r2SCAN+rVV10 predicts that HfCl4 adsorbed on β-Si3N4(0001) terminated with 6.0 Cl/nm² and 6.0 NH/nm² (1.50 nm² supercell) has a shortest Cl–Cl distance between the molecule and the surface of 3.65 Å and a net Bader charge on the adsorbed molecule of 0.01 e.